Computed values

The Cᵢ defect in quartz (silica) (space group P3₂21) (charge -2, C1 symmetry, atom: the defect's C, with 1 O and 2 Si as neighbours) was studied in PBEsol at r2SCAN's lattice, where its largest wavenumber from the one-atom partial Hessian (rest of the lattice frozen) equals 978 cm-1.